Calculated properties

harmonic transition-state theory on optB88-vdW//rev-vdW-DF2 run on the reaction SiH3N(CH3)2* → SiH2N(CH3)2* + H* on Si-terminated C54-TiSi2(111) precovered with 4.4 CH3CH(CH3)O per nm², 1.36 nm² cell (remark: the same calculation in rev-vdW-DF2 missed its lab check on clean surfaces' barriers; the layer has a lower arrangement that the search missed; the surface itself rearranges; counts from the reactant's rearranged layer; the top may be too high, as its layer is in a higher form than the reactant's; the search may have missed a lower arrangement of the layer; may be too fast, as any rise to the separated fragments isn't counted) finished: log10 of the reactive sticking coefficient at 300 °C, neglecting site blocking by the layer = -16.5
harmonic transition-state theory on optB88-vdW//rev-vdW-DF2 run on Ir(CH2CHCH2)(CO)3* → Ir(CH2CCH2)(CO)3* + H* on Ir(211) already carrying 7.7 × 10¹⁴ NH/cm², supercell area of 1.82 nm² (remark: the same calculation in rev-vdW-DF2 missed its lab check on clean surfaces' barriers; the barrier may be far too high, as the path may not begin at the reactant's lowest pose; may be too fast, as any rise to the separated fragments isn't counted) finished: log10 of the reactive sticking coefficient at 300 °C, neglecting site blocking by the layer = 0.0
harmonic transition-state theory on optB88-vdW//rev-vdW-DF2 run on reaction Ru(acac)2(CO)2* → Ru(acac)2(CO)* + CO* on Al-terminated RuAl(100) precovered with 11.2 H per nm², 1.61 nm² cell, acac: acetylacetonate (remark: the same calculation in rev-vdW-DF2 missed its lab check on clean surfaces' barriers; any barrier to entering the layer is left out; may be too fast, as any rise to the separated fragments isn't counted) finished: log10 of the reactive sticking coefficient at 300 °C, neglecting site blocking by the layer = 0.0
harmonic transition-state theory on RPBE//rev-vdW-DF2 run on MoO2I2* → MoO2I* + I* on Mo(110) already carrying 10.7 × 10¹⁴ CO/cm², supercell area of 1.12 nm² (remark: the barrier may be too high, as the path starts above the reactants' lowest state; the saddle has no imaginary mode on a rigid slab; the layer rearranges into a higher form than its reference, and a lower one may exist; may be too fast, as any rise to the separated fragments isn't counted) finished: log10 of the reactive sticking coefficient at 300 °C, neglecting site blocking by the layer = -37.1
harmonic transition-state theory on r²SCAN+rVV10//rev-vdW-DF2 run on elementary step SiHCl3* → SiCl3* + H* on the Si termination of TaSi2(10-12) at 17.7 nm⁻² Ta precoverage, supercell area of 1.53 nm² (remark: the same calculation in rev-vdW-DF2 missed its lab check on clean surfaces' barriers; the layer has a lower arrangement that the search missed; the surface itself rearranges; the path may rise further; only an estimate, as no saddle converged; may be too fast, as any rise to the separated fragments isn't counted) finished: reactive sticking coefficient at 300 °C (log10) = 0.0
harmonic transition-state theory on optB88-vdW//rev-vdW-DF2 run on HCOOH* → CHOH* + O*, Ru(0001), 1.9 chd nm⁻² precoverage, 1.59 nm² cell, chd: 1,3-cyclohexadiene (remark: the same calculation in rev-vdW-DF2 missed its lab check on clean surfaces' barriers; any barrier to entering the layer is left out) finished: log10 of the reactive sticking coefficient at 300 °C, neglecting site blocking by the layer = -3.2
harmonic transition-state theory on optB88-vdW//rev-vdW-DF2 run on reaction Cu(hfac)(cod)* → Cu(hfac)* + cod* on Al-terminated θ-CuAl2(001) precovered with 1.6 hfac per nm², 1.83 nm² cell, cod: 1,5-cyclooctadiene, hfac: hexafluoroacetylacetonate (remark: the same calculation in rev-vdW-DF2 missed its lab check on clean surfaces' barriers; the barrier may be far too high, as the path may not begin at the reactant's lowest pose; the surface itself rearranges; the layer rearranges into a higher form than its reference, and a lower one may exist; may be too fast, as any rise to the separated fragments isn't counted; further bonds break past the saddle) finished: log10 of the reactive sticking coefficient at 300 °C, neglecting site blocking by the layer = 0.0
harmonic transition-state theory on optB88-vdW//rev-vdW-DF2 run on the reaction TiCl4* → TiCl3* + Cl* on Al-terminated Al3Ti(110) precovered with 17.1 H per nm², 1.4 nm² cell (remark: the same calculation in rev-vdW-DF2 missed its lab check on clean surfaces' barriers; the search may have missed a lower arrangement of the layer; may be too fast, as any rise to the separated fragments isn't counted) finished: log10 of the reactive sticking coefficient at 300 °C, neglecting site blocking by the layer = 0.0
harmonic transition-state theory on r²SCAN+rVV10//rev-vdW-DF2 run on elementary step MoF5* → MoF4* + F* on the Si termination of Mo3Si(110) at 14.8 nm⁻² H precoverage, supercell area of 1.35 nm² (remark: the same calculation in rev-vdW-DF2 missed its lab check on clean surfaces' barriers; the layer rearranges into a higher form than its reference, and a lower one may exist; may be too fast, as any rise to the separated fragments isn't counted; further bonds break past the saddle) finished: log10 of the reactive sticking coefficient at 300 °C, neglecting site blocking by the layer = 0.0
harmonic transition-state theory on rev-vdW-DF2 run on reaction Al(CH3)2Cl* → Al(CH3)2* + Cl* on Al-terminated γ-TiAl(110) precovered with 3.7 CH3CH(CH3)O per nm², supercell area of 1.37 nm² (remark: this method missed its lab check on clean surfaces' barriers; the layer rearranges into a higher form than its reference, and a lower one may exist; the search may have missed a lower arrangement of the layer; any barrier to entering the layer is left out; no saddle, as the path falls straight to the products; may be too fast, as any rise to the separated fragments isn't counted) finished: log10 of the reactive sticking coefficient at 300 °C, neglecting site blocking by the layer = -5.5
harmonic transition-state theory on RPBE//rev-vdW-DF2 run on cleavage of SiCl4* into SiCl3* and Cl* on CoSi(100) with Co/Si termination and 1.9 preadsorbed EtCp per nm², supercell area of 1.56 nm² (remark: any barrier to entering the layer is left out; DFT didn't follow the whole path; may be too fast, as any rise to the separated fragments isn't counted) finished: log10 of the reactive sticking coefficient at 300 °C, neglecting site blocking by the layer = -14.8
harmonic transition-state theory on RPBE//rev-vdW-DF2 run on splitting of surface-bound CH3CH2I into surface-bound CH2CH2I and H on the rhodium (111) surface already carrying 1.9 cyclopentadienyl ligands per square nanometer, supercell area of 1.57 nm² (remark: any barrier to entering the layer is left out; only an estimate, as no saddle converged; further bonds break past the saddle) finished: log10 of the reactive sticking coefficient at 300 °C, neglecting site blocking by the layer = -13.6
harmonic transition-state theory on optB88-vdW//rev-vdW-DF2 run on MoBr4(ads) → MoBr3(ads) + Br(ads) on Si-terminated tetragonal MoSi2(112), CH3-precovered at 6.5 nm⁻², supercell area of 1.24 nm² (remark: the same calculation in rev-vdW-DF2 missed its lab check on clean surfaces' barriers; the layer has a lower arrangement that the search missed; the surface itself rearranges; the layer rearranges into a higher form than its reference, and a lower one may exist; may include a further rebuilding of the surface; may be too fast, as any rise to the separated fragments isn't counted) finished: log10 of the reactive sticking coefficient at 300 °C, neglecting site blocking by the layer = -13.0
harmonic transition-state theory on optB88-vdW//rev-vdW-DF2 run on dissociation of adsorbed Al(CH3)2Cl into adsorbed Al(CH3)Cl and CH3 on the Al/Ni-terminated NiAl(110) surface bearing 3.2 PF3 per nm², supercell area of 0.94 nm² (remark: the same calculation in rev-vdW-DF2 missed its lab check on clean surfaces' barriers; may be too fast, as any rise to the separated fragments isn't counted) finished: log10 of the reactive sticking coefficient at 300 °C, neglecting site blocking by the layer = -2.1
harmonic transition-state theory on rev-vdW-DF2 run on the reaction AlCl3* → AlCl2* + Cl* on Al/Sc-terminated Al3Sc(111) precovered with 5.2 I per nm², 1.16 nm² cell (remark: this method missed its lab check on clean surfaces' barriers; the saddle has no imaginary mode on a rigid slab; the layer rearranges into a higher form than its reference, and a lower one may exist; any barrier to entering the layer is left out; may be too fast, as any rise to the separated fragments isn't counted) finished: log10 of the reactive sticking coefficient at 300 °C, neglecting site blocking by the layer = 0.0
harmonic transition-state theory on rev-vdW-DF2 run on reaction Ni(CH2CHCH2)2* → Ni(CH2CHCH2)(CH2CCH2)* + H* on Ni-terminated δ-Ni2Si(100) (axes b < a < c) precovered with 13.4 Si per nm², supercell area of 1.05 nm² (remark: this method missed its lab check on clean surfaces' barriers; the barrier may be far too high, as the path may not begin at the reactant's lowest pose; the surface itself rearranges; DFT didn't follow the whole path; may be too fast, as any rise to the separated fragments isn't counted) finished: reactive sticking coefficient at 300 °C (log10) = 0.0
harmonic transition-state theory on RPBE//rev-vdW-DF2 run on SiH2I2* → SiH2I* + I* on Si-terminated CoSi2(111) with 6.3 I nm⁻² preadsorbed, supercell area of 1.12 nm² (remark: the layer has a lower arrangement that the search missed; a lower path may have been missed) finished: log10 of the reactive sticking coefficient at 300 °C, neglecting site blocking by the layer = -25.3
harmonic transition-state theory on RPBE//rev-vdW-DF2 run on elementary step H2O* → OH* + H* on RuSi(110) (CsCl structure, Ru/Si termination) precovered with 13.4 O nm⁻², supercell area of 0.97 nm² (remark: the layer has a lower arrangement that the search missed; the surface itself rearranges; the layer rearranges into a higher form than its reference, and a lower one may exist; may include a further rebuilding of the surface; any barrier to entering the layer is left out) finished: log10 of the reactive sticking coefficient at 300 °C, neglecting site blocking by the layer = -9.8